Simulation summary

[r2SCAN+rVV10] RuNaAs(001) surface [P4/nmm]: surface formation energy = 0.38 J/m²
[r2SCAN+rVV10] SnCaCs3Cl7(100) surface [I4mm]: surface formation energy = 0.22 J/m²
[DFT-PBE] La3Li4Ge4(110) surface [Immm], another cut of the same face: surface formation energy = 0.98 J/m²
[DFT-r2SCAN] ZrVP [Pnma], (012) surface: surface formation energy = 2.44 J/m²
[DFT-PBE] diiridium phosphide(100) surface [Fm-3m], another cut of the same face: surface formation energy = 1.84 J/m²
[DFT-r2SCAN] HfPoS(001) surface [Pnma]: surface formation energy = 0.04 J/m²
[r2SCAN+rVV10] PdTi(101) surface [P4/mmm]: surface formation energy = 2.02 J/m²
[r2SCAN+rVV10] indium antimonate(010) surface [P2/c]: surface formation energy = 1.37 J/m²
[DFT-r2SCAN] AuThSi(10-11) surface [P-6m2]: surface formation energy = 1.25 J/m²
[DFT-PBE] antiperovskite InLa3O(211) surface: surface formation energy = 0.97 J/m²
[DFT-r2SCAN] ThOsSi3 [I4mm], (102) surface: surface formation energy = 1.81 J/m²
[DFT-PBE] Os4ZrLa(0001) surface [P-3m1], another cut of the same face: surface formation energy = 1.42 J/m²
[DFT-r2SCAN] RhTiAs(210) surface [Pnma]: surface formation energy = 1.43 J/m²
[r2SCAN+D4] hafnium nitride iodide(001) surface [Pmmn]: surface formation energy = 0.09 J/m²
[r2SCAN+rVV10] Mo4W4Mg3B8(001) surface [I-4m2]: surface formation energy = 0.83 J/m²
[DFT-r2SCAN] diplatinum silicide(001) surface [Pnma]: surface formation energy = 1.46 J/m²
[DFT-r2SCAN] ScBa2SbO6(100) surface [Fm-3m]: surface formation energy = 1.23 J/m²
[DFT-r2SCAN] CuLa3GeS7(10-11) surface [P63] (remark: may be polar): surface formation energy = 0.73 J/m²
[DFT-PBE] Rh3LaB2(20-21) surface [P6/mmm]: surface formation energy = 1.49 J/m²
[DFT-r2SCAN] C16 copper dialuminide(211) surface: surface formation energy = 1.25 J/m²
[DFT-r2SCAN] rock-salt lead(II) telluride(100) surface [Fm-3m]: surface formation energy = 0.23 J/m²
[DFT-r2SCAN] copper monosulfide(0001) surface [P63mc]: surface formation energy = 0.57 J/m²
[r2SCAN+rVV10] AlTlPd2K(001) surface [I4/mmm]: surface formation energy = 0.15 J/m²
[DFT-r2SCAN] Be6Ni12Ba(11-20) surface [R-3m], spin-paired calculation: surface formation energy = 1.91 J/m²
[r2SCAN+rVV10] Ir2ThH2(10-11) surface [P6/mmm]: surface formation energy = 1.79 J/m²
[DFT-r2SCAN] Ni4AcCa(111) surface [F-43m], spin-paired calculation: surface formation energy = 1.02 J/m²
[DFT-r2SCAN] Rh7La3Li2(01-18) surface [R-3m]: surface formation energy = 1.33 J/m²
[DFT-PBE] IrLa2Li(111) surface [Fm-3m] (remark: perhaps lowered by a distortion): surface formation energy = 0.51 J/m²
[DFT-r2SCAN] Cd5Ti4N3(0001) surface [R3m]: surface formation energy = 0.36 J/m²
[r2SCAN+rVV10] La2Ti2Ge2H3 [I4/mmm], (001) surface, another cut: surface formation energy = 1.62 J/m²
[DFT-r2SCAN] Pt2CsGe2(001) surface [I4/mmm]: surface formation energy = 0.31 J/m²
[DFT-r2SCAN] MoMgO3(102) surface [P-1]: surface formation energy = 1.36 J/m²